{"formula": "monoclinic BaP3", "sg": "#12", "case": "Ge substituting for P, Wyckoff site 4i, x = 0.41, y = 0, z = 0.02", "xc": "r2SCAN+rVV10 with HSE06 band edges", "ZPL position for electron capture by a center of charge 0 [eV]": 0.69, "lattice reorganization energy λ (e⁻ capture, initial q = 0) [eV]": 0.24, "mean energy of the phonons coupled to electron capture by a center of charge 0 [meV]": 28, "lower bound on the Huang–Rhys factor S for electron capture in charge state 0": 8.6, "classical barrier for electron capture by multiphonon emission at a center of charge 0 [eV]": 0.21, "peak photon energy emitted if electron capture by the 0 charge state is radiative [eV]": 0.45}
{"formula": "theta-Al2O3", "case": "Ga–vacancy complex (Ga(Al)–V(O))", "xc": "r2SCAN", "E_bind (energy cost of separating the pair) for Ga(Al)[0] + V(O)[0] ⇌ (Ga(Al)-V(O))[0] [eV]": 1.37, "E_bind (energy cost of separating the pair) for Ga(Al)[0] + V(O)[−] ⇌ (Ga(Al)-V(O))[−] [eV]": 1.58}
{"formula": "tetragonal Ag2MgSiTe4", "sg": "#121", "case": "Mg-on-Si antisite defect", "xc": "r2SCAN+rVV10 with HSE06 band edges", "unpaired electron number in the q = -1 state": 1, "unpaired electron number in the q = -2 state": 0.00}
{"formula": "monoclinic AgTiO(AsO4)", "sg": "#15", "case": "(110) face, outermost layer O, subsurface AgOAs", "xc": "r2SCAN", "out-of-plane displacement of outer oxygen atoms (positive away from the slab centre) [angstrom]": -0.07}